DFT results

Al4P2AsSb in Pmm2 was studied in PET-MAD-S 1.6+D3(BJ) (machine-learned potential), where its V/N equals 22.8 Å³/atom.
Within r2SCAN+rVV10, trigonal CsCdTlCl6 in P312, no. 149 (under biaxial strain of -1.5% in the (0001) plane) is found to have a V/N of 33.5 Å³/atom.